First-principles data

## tetradymite-type Sb<sub>2</sub>SeTe<sub>2</sub>, neutral Te antisite on the Se site, in-plane strain: +2% biaxial, plane: (0001), cell size: 35 atoms, μ<sub>i</sub> = μ<sub>i</sub>(pure element)
PBE+D3 results
remark: doubtful: it includes the strain energy of another functional's geometry
formation energy: 0.56 eV

## Al3 Ga2 In1 N6 (#8), neutral Al antisite on the Ga site (site 2 of 2), 36-atom supercell, referenced to the pure elements
BLYP results
remark: doubtful: it includes the strain energy of another functional's geometry
formation energy: -2.56 eV

## ditungsten boride (W<sub>2</sub>B) (#140), neutral missing W atom, in-plane strain: -2% biaxial, plane: (001), cell size: 24 atoms, μ_B at the B-rich limit
PBE results
formation energy: 1.96 eV

## Cu1 O1 Sc1 Te1 (#25), neutral Cu antisite on the Sc site, 32-atom supercell, referenced to the pure elements
PET-OMat-S (machine-learned potential) results
formation energy: 5.13 eV

## Ge1 N4 Si1 Sn1 (#8), neutral Ge antisite on the Sn site, 28-atom supercell, referenced to the pure elements
TPSS results
remark: doubtful: it includes the strain energy of another functional's geometry
formation energy: -0.87 eV

## Sc5InN6 (Cmmm), neutral N vacancy (site 1 of 4), 24-atom cell, from the pure elements
PBEsol results
remark: doubtful
formation energy: 2.01 eV

## Ge1 Sb2 Se2 Te2, neutral Ge antisite on the Sb site (next to 6 Te) in a sheet, 28-atom supercell, referenced to the pure elements
PBEsol results
remark: doubtful: it includes the strain energy of another functional's geometry
formation energy: -0.08 eV

## vulcanite copper monotelluride (#59), neutral missing Te atom, Te-rich limit, 32-atom supercell
rVV10 results
formation energy: 1.13 eV

## MgS (P63mc), neutral S vacancy (site 2 of 4), 48-atom cell, Mg-rich
PBEsol results
formation energy: 1.35 eV

## α-aluminum fluoride (#167), neutral missing F atom, F-rich limit, 32-atom supercell
LDA results
remark: doubtful: it includes the strain energy of another functional's geometry
formation energy: 7.37 eV

## Pd1 Pt1 Se2 Te2 (#6), neutral missing Pt atom, 24-atom supercell, referenced to the pure elements
MACE-MPA-0 (machine-learned potential) results
formation energy: 1.71 eV

## Hg1 Te2 Zn1 (#186), neutral Hg antisite on the Zn site, 32-atom supercell, referenced to the pure elements
PET-OMAD-S (machine-learned potential) results
formation energy: 0.50 eV